DFT results

With DFT-r2SCAN, we obtain for Mo3B2C (Cmmm) an energy of formation of -0.34 eV/atom.